Relaxed structures from a DFT study of the perfect screw dislocation in GaAs (F-43m)

They can include metastable forms and reference structures, such as a clean host or a free molecule. Learned potentials proposed many of the starting structures, and made any amorphous part.

A clean dipole's atoms and cell (144 As and 144 Ga atoms), relaxed in r2SCAN:
288
Lattice="21.348 -19.6817 2.0036 20.6614 19.6817 -2.0054 0 0 8.0168" pbc="T T T"
As 27.847 9.458 -0.806
Ga 13.876 6.868 -0.618
As 13.883 9.323 -0.628
Ga 23.167 10.3 -0.56
As 18.553 6.142 -0.499
Ga 20.866 6.989 -0.508
As 20.851 9.448 -0.499
Ga 16.191 10.179 -0.515
Ga 25.446 13.636 -0.493
As 16.178 12.637 -0.427
As 23.139 12.76 -0.445
Ga 18.482 13.496 -0.37
As 18.426 15.95 -0.167
Ga 20.703 16.821 -0.118
As 38.526 -0.45 0.11
As 20.644 19.275 0.103
As 3.445 -0.352 0.18
Ga 40.809 0.419 0.152
Ga 30.017 0.539 0.213
Ga 27.822 -2.701 0.419
Ga 5.756 0.466 0.35
Ga 36.068 3.603 0.442
As 5.696 2.921 0.533
As 33.752 2.733 0.586
Ga 8.023 3.686 0.709
As 9.595 -7.18 0.762
As 8.029 6.155 0.799
Ga 31.374 6.916 0.823
As 31.383 9.367 0.835
Ga 30.511 -9.437 1.129
Ga 10.363 6.897 1.146
As 10.373 9.352 1.13
As 30.49 -6.947 1.217
Ga 29.03 3.824 1.213
As 29.018 6.25 1.154
As 12.755 2.778 1.347
Ga 12.698 10.155 1.333
Ga 26.683 10.308 1.257
Ga 32.822 -6.188 1.416
As 26.696 3 1.423
As 15.055 6.085 1.421
Ga 24.358 7.024 1.393
As 24.353 9.486 1.409
As 26.704 12.781 1.37
Ga 15.065 3.627 1.51
As 22.041 6.181 1.491
Ga 17.369 6.929 1.495
As 17.356 9.386 1.498
Ga 19.667 10.235 1.518
As 32.705 -3.705 1.612
As 10.707 -0.574 1.559
Ga 26.609 0.566 1.607
As 19.752 2.869 1.618
Ga 22.06 3.723 1.574
As 19.637 12.69 1.622
Ga 15.003 13.462 1.569
Ga 21.941 13.55 1.605
As 8.508 -3.856 1.724
Ga 35.061 -2.929 1.799
As 24.368 -0.378 1.782
Ga 12.947 0.349 1.835
Ga 19.824 0.416 1.848
As 17.531 -0.444 1.919
As 21.797 15.993 1.884
As 4.714 -3.601 1.988
Ga 24.412 -2.853 2.01
As 34.956 -0.478 2.005
As 22.141 -3.691 2.084
Ga 17.61 -2.898 2.123
Ga 37.291 0.373 2.101
As 15.316 -3.759 2.229
Ga 10.768 -2.982 2.158
Ga 2.263 0.457 2.193
As 19.98 -6.996 2.346
As 20.09 -16.809 2.356
Ga 22.398 -15.956 2.398
Ga 20.009 -9.451 2.45
Ga 15.349 -6.216 2.398
Ga 22.284 -6.136 2.363
As 6.864 -0.239 2.433
As 37.252 2.82 2.415
As 15.392 -13.614 2.544
As 22.38 -13.497 2.478
Ga 17.708 -12.762 2.473
As 17.696 -10.302 2.471
Ga 4.527 3.757 2.523
Ga 24.69 -12.641 2.576
As 24.693 -10.183 2.559
Ga 13.045 -9.518 2.636
As 13.044 -7.064 2.586
As 27.045 -6.888 2.597
Ga 27.021 -9.356 2.713
Ga 8.356 -6.204 2.68
Ga 32.561 3.599 2.705
Ga 30.081 0.567 2.809
As 9.2 2.985 2.798
As 32.571 6.059 2.752
Ga 30.167 10.247 2.842
Ga 6.821 -2.623 2.958
Ga 27.824 -2.625 3.015
Ga 9.079 0.572 3.163
As 30.206 2.977 3.175
As 11.55 6.095 3.221
Ga 27.849 7.019 3.215
As 27.846 9.481 3.225
Ga 29.362 -6.2 3.291
Ga 11.551 3.625 3.266
As 34.046 -7.071 3.386
Ga 25.535 3.766 3.449
As 25.522 6.222 3.389
Ga 13.872 6.906 3.392
As 13.86 9.37 3.381
Ga 23.163 10.284 3.442
As 27.867 -0.243 3.54
As 18.545 6.124 3.508
Ga 20.859 6.975 3.498
As 20.849 9.433 3.506
Ga 16.178 10.199 3.494
Ga 25.463 13.595 3.484
As 16.251 2.813 3.558
As 23.229 2.916 3.585
Ga 18.565 3.666 3.598
As 16.153 12.659 3.584
As 23.146 12.739 3.555
Ga 18.461 13.511 3.644
As 36.319 -3.762 3.741
Ga 31.773 -2.982 3.814
Ga 38.613 -2.901 3.847
Ga 23.27 0.46 3.778
As 20.989 -0.404 3.864
Ga 16.288 0.368 3.871
As 18.384 15.966 3.861
Ga 20.682 16.828 3.931
As 25.717 -3.602 3.987
Ga 3.407 -2.85 3.962
As 13.953 -0.484 3.967
As 18.77 -3.729 4.134
Ga 21.047 -2.859 4.085
As 38.535 -0.446 4.051
Ga 33.954 0.349 4.142
Ga 40.828 0.414 4.122
As 20.606 19.283 4.133
As 29.514 -3.855 4.249
Ga 14.057 -2.933 4.173
As 3.364 -0.376 4.191
Ga 18.826 -6.183 4.338
As 23.57 -16.771 4.391
Ga 18.908 -16.011 4.38
As 16.523 -7.041 4.395
As 23.481 -6.924 4.416
As 11.7 -3.705 4.36
As 31.712 -0.575 4.413
Ga 5.604 0.567 4.366
As 18.887 -13.551 4.469
Ga 21.203 -12.7 4.478
As 21.191 -10.239 4.469
Ga 16.537 -9.498 4.483
Ga 23.508 -9.385 4.532
Ga 25.788 -6.046 4.464
Ga 36.069 3.63 4.469
As 25.859 -13.473 4.587
Ga 14.229 -12.806 4.583
As 14.231 -10.353 4.595
Ga 11.816 -6.188 4.557
As 33.76 2.778 4.635
As 5.691 3.001 4.551
Ga 28.184 -12.682 4.76
As 28.194 -10.231 4.757
As 9.484 -6.946 4.757
Ga 8.025 3.824 4.766
As 8.014 6.25 4.823
Ga 31.365 6.894 4.791
As 31.371 9.352 4.78
Ga 30.553 -9.593 5.128
As 30.599 -7.179 5.208
As 29.034 6.155 5.169
Ga 10.367 6.914 5.187
As 10.372 9.368 5.199
Ga 29.028 3.685 5.261
Ga 26.656 10.315 5.276
Ga 32.918 -6.365 5.419
As 12.748 2.733 5.378
As 26.701 2.922 5.439
As 15.05 6.072 5.42
Ga 24.341 7.032 5.403
As 24.336 9.486 5.423
Ga 12.699 10.153 5.39
As 26.664 12.769 5.412
Ga 15.062 3.606 5.523
As 22.032 6.179 5.501
Ga 17.367 6.924 5.499
As 17.359 9.386 5.495
Ga 19.674 10.238 5.52
As 33.06 -3.948 5.618
Ga 6.817 -2.702 5.553
Ga 26.761 0.467 5.622
As 19.745 2.87 5.623
Ga 22.053 3.722 5.58
As 19.652 12.698 5.617
Ga 14.994 13.454 5.608
Ga 21.96 13.561 5.603
Ga 35.266 -2.959 5.807
As 24.449 -0.35 5.793
Ga 19.804 0.417 5.82
Ga 9.011 0.536 5.759
As 4.605 -3.659 5.924
As 17.521 -0.452 5.864
As 21.899 16.011 5.889
Ga 24.549 -2.797 5.983
As 35.222 -0.503 6.026
Ga 12.877 0.316 6.046
As 15.296 -3.777 6.149
As 22.242 -3.668 6.095
Ga 17.58 -2.907 6.086
Ga 37.462 0.385 6.113
Ga 2.244 0.454 6.216
As 6.802 -0.342 6.29
As 20.094 -16.815 6.357
Ga 22.401 -15.964 6.402
As 19.996 -6.981 6.367
Ga 15.336 -6.231 6.379
Ga 22.303 -6.117 6.381
As 37.286 2.822 6.415
As 22.38 -13.506 6.483
Ga 17.714 -12.748 6.488
As 17.705 -10.289 6.49
Ga 20.019 -9.439 6.465
As 13.03 -7.082 6.506
Ga 4.522 3.768 6.544
As 15.399 -13.593 6.57
Ga 24.696 -12.667 6.581
As 24.683 -10.209 6.562
Ga 13.039 -9.538 6.596
As 27.008 -6.926 6.571
Ga 10.709 -3.072 6.562
Ga 27.004 -9.385 6.705
As 9.19 2.849 6.739
Ga 32.514 3.624 6.743
As 29.44 -3.858 6.831
As 32.538 6.092 6.766
Ga 8.354 -6.281 6.895
Ga 30.211 10.088 6.853
As 10.734 -0.646 6.993
As 31.737 -0.647 6.994
Ga 29.358 -6.285 7.094
As 8.437 -3.855 7.158
Ga 11.514 3.599 7.25
As 11.549 6.056 7.224
Ga 27.836 7.012 7.189
As 30.195 2.857 7.252
Ga 31.712 -3.074 7.427
Ga 25.523 3.759 7.447
As 25.514 6.209 7.377
As 34.037 -7.076 7.484
As 16.279 2.83 7.573
As 23.218 2.907 7.588
Ga 18.581 3.687 7.608
As 27.807 -0.34 7.699
As 36.301 -3.774 7.841
Ga 23.247 0.451 7.775
Ga 38.585 -2.905 7.904
As 20.948 -0.402 7.852
Ga 33.88 0.316 7.938
Ga 16.456 0.39 7.875
Ga 3.544 -2.8 8.006
As 14.216 -0.497 7.964
As 18.727 -3.719 8.124
As 25.611 -3.659 8.063
Ga 21.024 -2.856 8.054
Ga 14.261 -2.955 8.182
Ga 18.803 -6.174 8.341
As 23.564 -16.77 8.407
Ga 18.924 -16 8.385
As 16.495 -7.027 8.402
As 23.49 -6.941 8.427
As 12.056 -3.946 8.371
As 18.898 -13.547 8.475
Ga 21.209 -12.7 8.485
As 21.196 -10.244 8.478
Ga 16.518 -9.487 8.492
Ga 23.509 -9.395 8.539
Ga 25.808 -6.088 8.495
As 25.864 -13.46 8.617
Ga 14.207 -12.783 8.598
As 14.199 -10.317 8.607
Ga 11.914 -6.364 8.569
Ga 28.188 -12.651 8.804
As 28.186 -10.194 8.775

A clean dipole's atoms and cell (144 As and 144 Ga atoms), relaxed in r2SCAN:
288
Lattice="21.4147 -19.6677 2.0034 20.5079 19.6677 -2.0062 0 0 8.0168" pbc="T T T"
As 12.354 9.354 -0.906
Ga 14.708 10.033 -0.701
Ga 28.65 10.358 -0.693
Ga 19.328 6.909 -0.56
Ga 26.307 7.064 -0.629
As 26.318 9.521 -0.57
As 14.75 12.446 -0.635
As 24.001 6.184 -0.549
As 19.318 9.369 -0.527
Ga 21.626 10.228 -0.482
Ga 16.996 13.419 -0.389
As 21.588 12.684 -0.338
Ga 23.887 13.558 -0.338
As 17.013 15.879 -0.113
As 23.683 15.997 -0.028
Ga 19.248 16.772 0.003
As 1.947 -0.399 0.313
Ga 39.21 0.35 0.418
Ga 4.245 0.461 0.4
As 4.208 2.919 0.515
As 36.905 -0.519 0.556
As 8.856 -0.229 0.599
Ga 6.505 3.787 0.628
As 6.503 6.235 0.648
As 10.998 -3.701 0.708
Ga 34.477 3.621 0.797
Ga 8.831 7.015 0.814
Ga 11.177 0.465 0.864
As 11.198 2.912 0.91
As 34.487 6.082 0.852
Ga 10.557 -6.125 0.964
Ga 31.419 -6.116 1.047
As 32.139 2.904 1.102
Ga 11.164 10.183 1.054
Ga 8.841 -2.602 1.172
Ga 32.095 0.458 1.177
Ga 13.529 3.635 1.207
As 13.531 6.092 1.153
Ga 29.795 7.013 1.19
As 31.518 -3.654 1.267
Ga 27.471 3.788 1.349
As 27.466 6.235 1.345
Ga 15.857 6.871 1.341
As 29.792 9.47 1.26
As 18.199 2.785 1.443
As 15.853 9.323 1.359
As 8.183 -6.832 1.472
As 15.904 -0.561 1.479
As 29.773 -0.292 1.453
As 25.177 2.914 1.493
Ga 20.512 3.652 1.505
As 20.505 6.111 1.451
Ga 22.817 6.971 1.458
As 22.806 9.428 1.504
Ga 18.16 10.169 1.485
Ga 25.114 10.294 1.462
Ga 18.224 0.324 1.596
Ga 25.218 0.454 1.64
As 18.136 12.626 1.622
As 25.082 12.744 1.615
As 22.919 -0.398 1.694
Ga 20.43 13.493 1.703
As 27.508 -3.663 1.948
As 20.784 -3.727 2.009
Ga 23.062 -2.847 1.951
As 20.331 15.941 2.005
Ga 5.453 -2.843 2.059
Ga 22.609 16.821 2.061
Ga 16.135 -2.947 2.211
Ga 20.883 -6.175 2.309
Ga 0.782 0.414 2.35
As 18.588 -7.044 2.39
As 25.536 -6.923 2.399
Ga 27.846 -6.064 2.443
Ga 29.617 -2.588 2.358
As 40.412 -0.465 2.366
As 5.432 -0.365 2.37
Ga 20.977 -16.007 2.511
As 23.262 -10.239 2.508
Ga 18.611 -9.501 2.527
As 18.666 -16.864 2.575
As 20.964 -13.551 2.563
Ga 23.275 -12.694 2.552
Ga 25.569 -9.373 2.553
Ga 7.694 0.618 2.564
Ga 37.975 3.603 2.601
Ga 16.306 -12.803 2.671
As 16.304 -10.35 2.653
Ga 35.63 0.298 2.659
As 35.648 2.773 2.748
As 7.666 3.037 2.665
As 30.244 -10.197 2.75
Ga 13.963 -6.356 2.765
As 35.019 -3.949 2.776
Ga 11.927 -2.901 2.846
As 12.313 -0.444 2.911
Ga 10.012 3.745 2.87
As 10.016 6.197 2.86
Ga 33.311 6.909 2.901
Ga 11.618 -9.484 2.96
As 11.623 -7.039 2.954
As 32.584 -7.04 3.063
As 33.274 -0.442 3.105
Ga 30.971 3.739 3.146
Ga 12.354 6.927 3.116
As 12.341 9.385 3.105
As 14.059 -3.948 3.241
Ga 32.889 -2.9 3.171
As 30.973 6.189 3.157
Ga 34.924 -6.356 3.252
As 14.689 2.767 3.268
Ga 14.651 10.195 3.311
Ga 28.627 10.343 3.314
Ga 14.669 0.295 3.357
As 28.625 3.034 3.352
Ga 17.021 3.58 3.416
As 17.03 6.037 3.351
Ga 26.307 7.045 3.379
As 26.303 9.504 3.437
As 14.626 12.679 3.382
Ga 28.654 0.616 3.453
As 21.703 2.869 3.524
Ga 24.011 3.729 3.493
As 23.996 6.186 3.458
Ga 19.338 6.904 3.45
As 19.335 9.363 3.484
Ga 21.642 10.226 3.529
Ga 6.884 -6.064 3.574
As 19.448 -0.46 3.65
As 26.392 -0.366 3.647
Ga 16.945 13.449 3.619
Ga 8.656 -2.589 3.659
Ga 21.741 0.415 3.668
As 21.615 12.682 3.673
Ga 23.913 13.563 3.679
Ga 37.096 -2.947 3.805
As 16.761 15.898 3.865
As 24.135 -3.67 4.04
Ga 19.701 -2.892 4.009
Ga 26.413 -2.844 3.957
As 23.789 16.005 4.026
Ga 19.072 16.769 3.988
As 17.467 -3.787 4.126
As 6.547 -3.663 4.068
Ga 24.339 -6.108 4.349
As 1.958 -0.398 4.324
As 22.042 -6.985 4.35
Ga 17.45 -6.247 4.402
Ga 39.185 0.325 4.414
Ga 4.258 0.455 4.377
As 22.159 -16.8 4.497
Ga 24.467 -15.938 4.528
As 19.771 -10.298 4.54
Ga 22.079 -9.441 4.494
As 29.143 -6.834 4.545
As 36.866 -0.561 4.536
As 4.217 2.914 4.525
As 24.456 -13.48 4.563
Ga 19.781 -12.758 4.572
Ga 26.768 -12.618 4.642
As 26.774 -10.156 4.583
As 15.205 -7.221 4.648
As 8.812 -0.292 4.563
As 17.464 -13.599 4.67
Ga 15.164 -9.634 4.714
Ga 29.103 -9.312 4.705
Ga 6.512 3.79 4.668
As 6.509 6.238 4.673
As 10.557 -3.654 4.75
Ga 29.802 -2.603 4.844
Ga 11.134 0.457 4.838
Ga 34.49 3.633 4.812
Ga 8.837 7.02 4.827
As 12.81 -10.311 4.919
As 11.177 2.903 4.913
As 34.492 6.09 4.868
Ga 10.457 -6.116 4.97
Ga 31.517 -6.126 5.053
As 32.16 2.911 5.107
Ga 11.171 10.205 5.082
Ga 32.138 0.464 5.153
Ga 13.516 3.621 5.215
As 13.525 6.081 5.158
Ga 29.797 7.022 5.201
As 31.958 -3.701 5.308
Ga 15.853 6.865 5.313
As 15.853 9.317 5.3
As 29.798 9.481 5.261
As 29.817 -0.23 5.418
Ga 27.468 3.79 5.389
As 27.469 6.238 5.368
As 8.127 -6.854 5.484
As 15.945 -0.518 5.461
As 18.214 2.806 5.455
As 25.17 2.92 5.501
Ga 20.526 3.663 5.513
As 20.514 6.12 5.465
Ga 22.826 6.98 5.472
As 22.819 9.439 5.521
Ga 18.155 10.169 5.478
Ga 25.129 10.311 5.476
Ga 18.249 0.352 5.602
Ga 25.207 0.462 5.617
As 18.134 12.627 5.598
As 25.11 12.768 5.637
As 22.909 -0.398 5.704
Ga 20.429 13.493 5.692
As 14.036 -3.925 5.755
As 27.773 -3.587 5.933
As 20.289 15.943 5.936
Ga 16.236 -2.918 6.029
Ga 23.009 -2.844 6.023
Ga 22.555 16.823 6.006
As 20.743 -3.725 6.091
Ga 5.563 -2.783 6.165
Ga 20.883 -6.174 6.337
As 18.589 -7.039 6.432
As 25.562 -6.901 6.39
Ga 27.875 -6.017 6.426
As 40.389 -0.459 6.371
As 5.401 -0.341 6.392
Ga 0.775 0.408 6.353
Ga 20.968 -16.014 6.514
As 23.27 -10.231 6.508
Ga 25.581 -9.358 6.549
As 18.654 -16.881 6.57
As 20.962 -13.554 6.564
Ga 23.275 -12.69 6.558
Ga 18.61 -9.496 6.552
Ga 13.975 -6.292 6.561
Ga 11.94 -2.825 6.611
Ga 7.688 0.495 6.568
Ga 37.984 3.574 6.609
Ga 16.311 -12.797 6.719
As 16.309 -10.347 6.731
Ga 35.644 0.27 6.677
As 7.683 2.95 6.676
As 30.251 -10.188 6.768
As 35.654 2.753 6.757
Ga 11.625 -9.463 6.949
As 11.643 -7.009 6.907
As 12.314 -0.405 6.897
Ga 10.006 3.724 6.885
As 10.008 6.177 6.87
Ga 33.312 6.924 6.908
As 32.604 -7.008 7.127
As 33.274 -0.407 7.136
Ga 30.97 3.73 7.148
Ga 12.345 6.906 7.123
As 30.974 6.186 7.162
As 14.691 2.759 7.276
Ga 32.9 -2.826 7.421
Ga 14.684 0.274 7.355
As 28.646 2.953 7.358
Ga 17.015 3.598 7.422
As 17.011 6.066 7.36
Ga 34.935 -6.292 7.472
Ga 28.651 0.497 7.465
As 21.696 2.864 7.536
Ga 24.006 3.721 7.507
Ga 6.914 -6.016 7.607
As 26.363 -0.339 7.642
As 19.43 -0.463 7.661
Ga 21.737 0.408 7.682
Ga 26.525 -2.782 7.869
As 24.243 -3.663 8.003
Ga 19.526 -2.901 8.042
Ga 37.197 -2.919 8.005
As 6.813 -3.586 8.1
As 17.215 -3.77 8.165
Ga 24.367 -6.106 8.349
As 34.997 -3.926 8.278
As 22.069 -6.985 8.357
Ga 17.397 -6.219 8.41
As 22.146 -16.804 8.502
Ga 24.457 -15.948 8.53
As 19.789 -10.305 8.546
Ga 22.096 -9.441 8.501
As 29.088 -6.854 8.55
As 24.448 -13.487 8.569
Ga 19.792 -12.765 8.58
Ga 26.753 -12.609 8.648
As 26.753 -10.154 8.591
As 15.079 -6.99 8.648
As 17.484 -13.635 8.678
Ga 15.103 -9.473 8.72
Ga 29.08 -9.323 8.713
As 12.792 -10.285 8.926

A clean dipole's atoms and cell (144 As and 144 Ga atoms), relaxed in r2SCAN:
288
Lattice="21.4306 -19.667 2.0034 20.5115 19.667 -2.0062 0 0 8.0168" pbc="T T T"
As 12.361 9.361 -0.892
Ga 14.717 10.033 -0.678
Ga 28.662 10.36 -0.687
As 24.014 6.188 -0.555
Ga 19.339 6.914 -0.559
Ga 26.326 7.053 -0.632
As 26.331 9.515 -0.565
As 14.752 12.445 -0.587
As 19.33 9.375 -0.514
Ga 21.639 10.235 -0.469
Ga 16.998 13.42 -0.357
As 21.601 12.693 -0.311
Ga 23.898 13.574 -0.304
As 17.008 15.876 -0.053
As 23.745 16.014 0.046
Ga 19.236 16.775 0.045
As 1.95 -0.392 0.341
Ga 39.228 0.358 0.443
Ga 4.253 0.461 0.399
As 4.216 2.92 0.531
As 10.875 -3.679 0.602
As 36.924 -0.513 0.578
As 8.833 -0.303 0.606
Ga 6.509 3.799 0.675
As 6.508 6.244 0.667
Ga 29.653 -2.544 0.755
Ga 11.152 0.441 0.83
Ga 34.505 3.632 0.799
As 34.51 6.089 0.848
Ga 8.839 7.017 0.814
Ga 10.541 -6.115 0.929
As 11.192 2.894 0.895
Ga 31.452 -6.135 1.057
Ga 32.148 0.48 1.141
As 32.17 2.921 1.096
Ga 11.168 10.19 1.069
Ga 13.527 3.621 1.194
As 13.535 6.081 1.151
Ga 29.811 7.014 1.194
Ga 15.862 6.864 1.344
As 29.807 9.471 1.264
As 31.657 -3.689 1.356
As 29.812 -0.198 1.358
As 18.212 2.791 1.429
Ga 27.487 3.785 1.359
As 20.521 6.118 1.448
As 27.482 6.234 1.353
As 15.86 9.316 1.377
As 8.183 -6.83 1.491
As 15.913 -0.555 1.45
As 25.188 2.919 1.472
Ga 20.526 3.657 1.488
Ga 22.834 6.981 1.456
As 22.828 9.441 1.514
Ga 18.165 10.166 1.5
Ga 25.138 10.317 1.468
Ga 18.234 0.329 1.571
Ga 25.227 0.46 1.57
As 25.114 12.774 1.639
As 22.927 -0.394 1.66
As 18.138 12.623 1.65
Ga 20.43 13.493 1.728
As 27.695 -3.585 1.853
Ga 23.039 -2.842 1.925
As 20.775 -3.727 1.972
As 20.316 15.94 2.037
Ga 16.123 -2.95 2.15
Ga 22.58 16.825 2.084
Ga 5.524 -2.782 2.202
Ga 20.89 -6.174 2.28
As 18.598 -7.044 2.359
As 25.574 -6.893 2.366
Ga 27.886 -6.005 2.393
As 40.433 -0.458 2.39
As 5.401 -0.336 2.412
Ga 0.786 0.422 2.376
Ga 20.995 -16 2.519
As 23.288 -10.224 2.493
Ga 18.626 -9.5 2.509
Ga 25.599 -9.351 2.535
As 18.683 -16.856 2.584
As 20.984 -13.543 2.56
Ga 23.297 -12.683 2.553
As 16.321 -10.349 2.631
Ga 7.691 0.503 2.596
Ga 37.993 3.604 2.609
Ga 16.325 -12.8 2.663
As 30.266 -10.194 2.746
Ga 13.967 -6.34 2.716
Ga 11.856 -2.836 2.707
Ga 35.646 0.296 2.681
As 7.689 2.958 2.678
As 35.664 2.772 2.755
Ga 11.628 -9.478 2.942
As 11.627 -7.031 2.916
As 34.986 -3.92 2.864
As 12.299 -0.41 2.893
Ga 10.018 3.727 2.866
As 10.02 6.184 2.855
Ga 33.324 6.904 2.896
As 32.598 -7.031 3.098
As 14.016 -3.92 3.148
As 33.271 -0.408 3.119
Ga 30.986 3.721 3.147
Ga 12.36 6.919 3.115
As 12.349 9.378 3.112
As 30.987 6.175 3.157
Ga 34.938 -6.34 3.297
Ga 32.827 -2.835 3.306
Ga 14.674 0.292 3.331
As 14.693 2.767 3.257
As 28.657 2.955 3.335
Ga 14.658 10.194 3.328
Ga 28.645 10.346 3.321
Ga 28.66 0.5 3.417
Ga 17.028 3.58 3.403
As 17.038 6.036 3.353
Ga 19.347 6.903 3.449
Ga 26.315 7.065 3.372
As 26.315 9.519 3.443
As 14.635 12.679 3.418
As 21.711 2.876 3.508
Ga 24.021 3.727 3.477
As 24.01 6.188 3.453
As 19.342 9.361 3.496
Ga 21.648 10.224 3.538
Ga 6.915 -6.005 3.619
As 19.459 -0.454 3.621
As 26.371 -0.338 3.601
Ga 21.755 0.423 3.637
As 21.612 12.678 3.696
Ga 16.952 13.452 3.651
Ga 23.907 13.558 3.698
Ga 26.494 -2.784 3.812
Ga 37.094 -2.951 3.862
As 16.772 15.901 3.912
As 24.204 -3.655 3.961
Ga 19.694 -2.889 3.962
Ga 19.085 16.773 4.034
As 17.467 -3.791 4.062
As 23.716 15.993 4.052
As 6.724 -3.585 4.16
As 22.06 -6.976 4.319
Ga 24.358 -6.096 4.311
Ga 17.457 -6.248 4.366
As 1.956 -0.393 4.355
Ga 39.204 0.327 4.435
Ga 4.257 0.461 4.444
As 22.174 -16.793 4.508
Ga 24.484 -15.94 4.539
As 19.79 -10.294 4.523
Ga 22.099 -9.433 4.477
As 29.153 -6.827 4.522
As 4.218 2.921 4.542
As 24.475 -13.478 4.563
Ga 19.799 -12.755 4.569
Ga 26.781 -12.597 4.643
As 26.788 -10.14 4.574
As 15.211 -7.224 4.595
As 36.883 -0.556 4.56
As 17.48 -13.596 4.666
Ga 15.174 -9.637 4.686
Ga 29.121 -9.304 4.694
As 10.687 -3.688 4.658
As 8.841 -0.198 4.655
Ga 6.517 3.789 4.653
As 6.514 6.24 4.66
Ga 34.499 3.622 4.82
Ga 8.844 7.022 4.818
As 12.819 -10.313 4.902
Ga 11.178 0.48 4.87
As 11.199 2.922 4.915
As 34.506 6.083 4.864
Ga 10.481 -6.133 4.956
Ga 31.511 -6.114 5.084
As 32.164 2.893 5.118
Ga 11.182 10.2 5.089
Ga 32.123 0.44 5.183
Ga 13.535 3.634 5.21
As 13.539 6.092 5.159
Ga 29.814 7.025 5.197
Ga 8.682 -2.544 5.258
Ga 27.481 3.803 5.337
As 27.482 6.249 5.345
Ga 15.866 6.873 5.316
As 15.864 9.325 5.319
As 29.816 9.485 5.265
As 31.845 -3.678 5.41
As 15.953 -0.514 5.434
As 29.804 -0.303 5.407
As 18.222 2.809 5.442
As 8.145 -6.851 5.506
As 25.188 2.922 5.481
Ga 20.534 3.664 5.501
As 20.522 6.12 5.463
Ga 22.833 6.977 5.468
As 22.82 9.432 5.53
Ga 18.167 10.174 5.493
Ga 25.127 10.297 5.486
Ga 18.257 0.357 5.573
Ga 25.224 0.462 5.614
As 18.142 12.632 5.629
As 14.101 -3.942 5.682
As 22.922 -0.391 5.672
As 25.088 12.747 5.659
Ga 20.436 13.5 5.721
As 27.598 -3.662 5.853
Ga 23.037 -2.839 5.944
As 20.761 -3.718 6.032
Ga 16.275 -2.914 5.972
As 20.302 15.949 5.992
Ga 22.577 16.828 6.08
Ga 5.47 -2.847 6.186
Ga 20.895 -6.167 6.303
Ga 29.743 -2.608 6.289
As 18.601 -7.037 6.396
As 25.547 -6.92 6.368
Ga 27.854 -6.064 6.402
As 40.405 -0.454 6.397
As 5.438 -0.363 6.423
Ga 0.771 0.409 6.379
Ga 20.985 -16.014 6.526
As 23.277 -10.238 6.495
Ga 18.625 -9.494 6.532
Ga 25.585 -9.369 6.542
Ga 13.995 -6.302 6.514
As 18.67 -16.879 6.579
As 20.977 -13.555 6.563
Ga 23.289 -12.694 6.556
Ga 12.042 -2.897 6.556
Ga 7.696 0.623 6.633
Ga 38.002 3.575 6.614
Ga 16.322 -12.798 6.711
As 16.321 -10.345 6.707
Ga 35.663 0.269 6.692
As 7.669 3.041 6.699
As 30.276 -10.185 6.757
As 35.674 2.752 6.764
Ga 11.642 -9.467 6.936
As 11.664 -7.015 6.891
As 12.337 -0.447 6.892
Ga 10.016 3.744 6.881
As 10.019 6.193 6.866
Ga 33.334 6.928 6.903
As 32.635 -7.015 7.138
As 33.307 -0.45 7.137
Ga 30.99 3.75 7.147
Ga 12.356 6.914 7.126
As 30.995 6.201 7.162
Ga 14.694 0.274 7.336
As 14.702 2.759 7.264
As 28.643 3.043 7.329
Ga 28.668 0.624 7.396
Ga 17.025 3.6 7.412
As 17.022 6.069 7.361
Ga 34.965 -6.302 7.515
Ga 33.012 -2.898 7.474
As 21.711 2.866 7.519
Ga 24.022 3.729 7.487
Ga 6.884 -6.063 7.629
As 19.437 -0.458 7.631
As 26.409 -0.362 7.607
Ga 8.772 -2.608 7.741
Ga 21.744 0.408 7.652
Ga 26.44 -2.846 7.844
As 24.175 -3.672 7.973
Ga 19.546 -2.896 7.991
As 17.233 -3.766 8.114
Ga 37.246 -2.914 8.058
As 6.628 -3.662 8.178
As 22.071 -6.989 8.329
Ga 24.365 -6.107 8.327
As 35.072 -3.942 8.347
Ga 17.413 -6.215 8.375
As 22.168 -16.801 8.516
Ga 24.479 -15.939 8.547
As 19.8 -10.306 8.529
Ga 22.107 -9.443 8.486
As 29.115 -6.855 8.524
As 24.467 -13.48 8.571
Ga 19.806 -12.764 8.575
Ga 26.78 -12.62 8.649
As 26.776 -10.16 8.58
As 15.095 -6.986 8.608
As 17.498 -13.634 8.671
Ga 15.12 -9.47 8.697
Ga 29.103 -9.326 8.702
As 12.81 -10.282 8.914
